Calculations on H in an interstitial position in orthorhombic InAl₃Sb₄ in Pmn2₁, No. 31 with the study of a defect (r2SCAN, against HSE06's band edges) yield a defect formation energy at mid-gap under the most favorable growth conditions of 1.69 eV. With the study of a defect (r2SCAN+rVV10, against HSE06's band edges), we obtain for H in an interstitial position in half-Heusler ZrRuTe a defect formation energy at mid-gap under the most favorable growth conditions of 1.58 eV. With the study of a defect (r2SCAN+rVV10, against HSE06's band edges), we obtain for a substitutional B impurity at the C site in monoclinic tetrafluoroethene (C₂F₄) in P2₁/c, No. 14 a defect formation energy at mid-gap under the most favorable growth conditions of 0.76 eV. Calculations on a substitutional N impurity at the O site in cubic Cd₂TiO₄ in Fd3̄m, No. 227 with the study of a defect (r2SCAN, against HSE06's band edges) yield a defect formation energy at mid-gap under the most favorable growth conditions of 3.25 eV. With the study of a defect (r2SCAN, against HSE06's band edges, with one trapped carrier's self-interaction removed), we obtain for a substitutional Cu impurity at the Zn site in orthorhombic ZnGaPS in Pmn2₁, No. 31 a defect formation energy at mid-gap under the most favorable growth conditions of -0.19 eV. With the study of a defect (r2SCAN+rVV10, against HSE06's band edges), we obtain for H in an interstitial position in pyrite-type CdSe₂ in Pa3̄, No. 205 a defect formation energy at mid-gap under the most favorable growth conditions of 1.18 eV. Calculations on H in an interstitial position in orthorhombic palladium disulfide (PdS₂) in Pbca, No. 61 with the study of a defect (r2SCAN+rVV10, against HSE06's band edges) yield a defect formation energy at mid-gap under the most favorable growth conditions of 1.37 eV. With the study of a defect (r2SCAN+rVV10, against HSE06's band edges), we obtain for Sb on Te's site in TaTeCl3 in P2/c a defect formation energy at mid-gap under the most favorable growth conditions of 1.09 eV. Calculations on H in an interstitial position in orthorhombic AgCu₂TaTe₂S₂ in P222, No. 16 with the study of a defect (r2SCAN, against HSE06's band edges) yield a defect formation energy at mid-gap under the most favorable growth conditions of 2.05 eV. With the study of a defect (r2SCAN, against HSE06's band edges, with one trapped carrier's self-interaction removed), we obtain for a substitutional Si impurity at the vanadium site in tetragonal scheelite bismuth orthovanadate in I4₁/a, No. 88 a defect formation energy at mid-gap under the most favorable growth conditions of 0.49 eV. Calculations on interstitial H in GaSiAsS in R3m with the study of a defect (r2SCAN+rVV10, against HSE06's band edges) yield a defect formation energy at mid-gap under the most favorable growth conditions of 1.66 eV. With the study of a defect (r2SCAN+rVV10, against HSE06's band edges), we obtain for interstitial H in CdZnSi2As4 in I-4 a defect formation energy at mid-gap under the most favorable growth conditions of 1.84 eV.